Calculated properties

Calculations on Rb₃GaF₆ [P1̄] with DFT (r2SCAN) yield an ε∞ (isotropic average) of 2.046 and a directionally averaged long-wavelength refractive index of 1.430.
Calculations on Cs₂TiBr₅I [I4mm] (+1% (110) biaxial strain, out-of-plane dimension fixed) with DFT (PBEsol) (remark: doubtful) yield an ε∞ (isotropic average) of 4.327 and a directionally averaged long-wavelength refractive index of 2.080.
With r2SCAN+D3(BJ)-ATM, we obtain for Al5C3N [P63mc] an ε∞ (isotropic average) of 6.477 and a directionally averaged long-wavelength refractive index of 2.545.
Calculations on γ-caesium tin bromide with DFT (PBEsol) yield an ε∞ (isotropic average) of 4.308 and a directionally averaged long-wavelength refractive index of 2.076.
Calculations on lead sulphide [P2₁/m] (pressurized to 1.5 GPa) with DFT (PBEsol) (remark: doubtful) yield an ε∞ (isotropic average) of 12.91 and a directionally averaged long-wavelength refractive index of 3.594. In experiments on PbS (NaCl type, Fm-3m) at ambient pressure, the electronic permittivity is 17.2 (300 K). In experiments on PbS (galena, Fm-3m) at ambient pressure, the refractive index is 4.3 (single crystal, absorbing crystal).
Calculations on SrSiAsP [I2₁2₁2₁] with DFT (r2SCAN) yield an ε∞ (isotropic average) of 8.915 and a directionally averaged long-wavelength refractive index of 2.986.
Calculations on Ga₂AlIn₄P₇ [Imm2] with DFT (PBEsol) (remark: doubtful) yield an ε∞ (isotropic average) of 10.64 and a directionally averaged long-wavelength refractive index of 3.263.
With DFT (PBEsol), we obtain for NaLi₂V₃O₆ [Cm] (remark: doubtful) an ε∞ (isotropic average) of 10.23 and a directionally averaged long-wavelength refractive index of 3.198.
Calculations on PdPbCl₆ [R3̄m] with DFT (r2SCAN) (remark: doubtful: two programs disagree under PBEsol) yield an ε∞ (isotropic average) of 5.199 and a directionally averaged long-wavelength refractive index of 2.280.
Calculations on Rb₂Cd₂OSe₂ [C2/m] with r2SCAN+D4 yield an ε∞ (isotropic average) of 4.528 and a directionally averaged long-wavelength refractive index of 2.128.
With EV93, we obtain for cesium hexaiodotellurate(IV) [Fm3̄m] an ε∞ (isotropic average) of 4.690, a directionally averaged long-wavelength refractive index of 2.166 and a birefringence (ne − no) of 0.000.
Calculations on GaY₂ScN₄ [Cm] with DFT (PBEsol) (remark: doubtful) yield an ε∞ (isotropic average) of 9.596 and a directionally averaged long-wavelength refractive index of 3.098.
With DFT (r2SCAN), we obtain for K₂LiScI₃Br₃ [Cm] an ε∞ (isotropic average) of 3.576 and a directionally averaged long-wavelength refractive index of 1.891.
Calculations on NaLiClI [Cc] with DFT (r2SCAN) yield an ε∞ (isotropic average) of 2.587 and a directionally averaged long-wavelength refractive index of 1.608.
Calculations on Al4P2AsSb [I-4] with DFT (PBEsol) (remark: doubtful) yield an ε∞ (isotropic average) of 9.751 and a directionally averaged long-wavelength refractive index of 3.123.
Calculations on Sr2Mg3O5 [Immm] with DFT (LDA) yield an ε∞ (isotropic average) of 3.760 and a directionally averaged long-wavelength refractive index of 1.939.